Simulation summary

* the reaction TaNF3* → TaF3* + N* on N-terminated ε-TaN(10-11): rev-vdW-DF2 Ta-N distance in the transition state (breaking bond) 4.91 Å, magnitude of the transition state's imaginary frequency (rigid slab) 273 cm-1, net Bader charge on the adsorbate in the transition state -0.88 e, zero-point correction to the forward barrier -0.03 eV